Simulation summary

trigonal InGa3Al2N6 (indium gallium aluminum nitride) (space group #156), Ge substitutional on N (Ge_N) (next to 3 Ga and 1 In), 1 in 18; PBE+D3(BJ) (remark: doubtful); net spin moment of the cell: 0.115 μB; largest spin moment on one atom: 0.054 μB
MgCdSSe (space group Pmm2), P substituting for Se, 1 in 8; LDA; net spin moment of the cell: 0.969 μB; largest spin moment on one atom: 0.405 μB
orthorhombic Li3AsO4 (lithium arsenate) (space group #31), Cl substitutional on O (Cl_O) (site 3 of 3), 1 in 16; PBE+D3; net spin moment of the cell: 1 μB; largest spin moment on one atom: 0.436 μB
β-GaAlO3, neutral Ga monovacancy (V_Ga), 30-atom cell; PBE; net spin moment of the cell: 2.999 μB; largest spin moment on one atom: 0.495 μB
trigonal HfZrSnS6 (hafnium zirconium tin sulfide) (space group #156), Bi substitutional on Zr (Bi_Zr), 1 in 4; PBE+D3(BJ) (remark: doubtful); net spin moment of the cell: 0.226 μB; largest spin moment on one atom: 0.022 μB
ilmenite-type magnesium titanate, Cu substitutional on Mg (Cu_Mg), 1 in 8; SCAN; net spin moment of the cell: 1 μB; largest spin moment on one atom: 0.673 μB
CuAu-I InAlAs2, neutral As monovacancy (V_As), 32-atom cell; PBEsol (remark: doubtful); net spin moment of the cell: 0.333 μB; largest spin moment on one atom: 0.020 μB
monoclinic InGa2Al3N6 (indium gallium aluminum nitride) (space group #6), neutral Al monovacancy (V_Al) (site 2 of 3), 24-atom cell; PBEsol (remark: doubtful: the moment doesn't fit the electron count, so bands are partly filled on this k-mesh); net spin moment of the cell: 2.63 μB; largest spin moment on one atom: 0.473 μB